Calculated properties

At the r2SCAN+rVV10 level, the NaF(100)/NaBr(100) interface shows an interfacial work of separation of 0.212 J m-2, a shortest interatomic distance across the interface of 2.61 Å and a potential step due to the interface dipole of -0.379 eV. According to r2SCAN+rVV10, the Nb₂Se₃(101̄)/HfO₂(001) (Pbca) interface (remark: this method failed a lab check: work of separation) has an interfacial work of separation of 0.365 J m-2. At the r2SCAN+rVV10 level, the WC(101̄0)/SrZn₂P₂(101̄1) interface (remark: this method failed a lab check: work of separation) shows an interfacial work of separation of 0.969 J m-2. According to r2SCAN+rVV10, the NaO(101̄0)/La₂Zr₂O₇(110) interface has an interfacial work of separation of 1.14 J m-2, a shortest interatomic distance across the interface of 2.10 Å and a potential step due to the interface dipole of -1.79 eV.